First-principles data

crystal  space group  case  theory  remark  result
Ir3Pt  I4/mmm  -  r2SCAN+SOC  -  density of states within about 0.4 eV of the Fermi level 1.064 states/eV per atom
(100) orthorhombic BaSr2Pd2 surface  #36  8.9 Å thick film  HSE06  -  calculated band gap 0.0 eV
Th2Ge  -  (101) film, about 12 Å thick  r2SCAN  -  work function 3.0 eV
orthorhombic GeSSe  #25  sheet, 1L  HISS  doubtful  electron affinity 3.5 eV
Ga6Al2Se5S3  P3m1  neutral Se vacancy (site 4 of 5), 48-atom cell  LDA  -  calculated widest gap near the Fermi level 0.327 eV; calculated gap between filled and empty levels 0.327 eV
triclinic HfPtSe3Te  #1  -  rVV10  doubtful: it relaxed to a cell whose proportions differ from the given one's by over 8%  density of states within about 0.4 eV of the Fermi level 0.291 states/eV per atom
MgLaNi4  F-43m  Li substituting for Mg, 1 in 4  r2SCAN  -  lattice constant a 7.052 Å; mean distance from the doped site to its 16 nearest neighbours 2.963 Å; change in volume per atom -0.968 %
monoclinic MnCu4Sn  #8  neutral O interstitial, 36-atom simulation cell, with respect to the elemental phases  PBEsol  -  defect formation energy -0.6 eV